Task: estimate the hybrid DFT (HSE06) result for H_O in trigonal yttrium oxyfluoride (Δμi = 0 for all elements, relative to the elemental phases) (remark: not checked against measurements).
Answer: formation energy with the Fermi level at midgap 3.88 eV, energetically most favorable charge state, Fermi level halfway between VBM and CBM 1 e, formation energy in the +1 charge state with the Fermi level at the valence band maximum 0.56 eV and formation energy in the -1 charge state with the Fermi level at the valence band maximum 11.86 eV

Q: What does PBEsol with a finer k-mesh on r2SCAN+rVV10 geometries give for a shorted capacitor of polar (Pca21) ZrO2 (001) between Zr(0001) electrodes (8 cation planes thick, hcp Zr strained to fit the film, abrupt single-domain model, polarization counted from cubic fluorite) (remark: the same calculation in r2SCAN+rVV10 missed its lab check; the electrode is strained by up to 6.2%; an electrode reconstructed; includes any change in the interface's bonding)?
A: The change in the interfacial barrier EC − EF on ferroelectric switching (P away from minus toward the electrode) is -0.20 eV.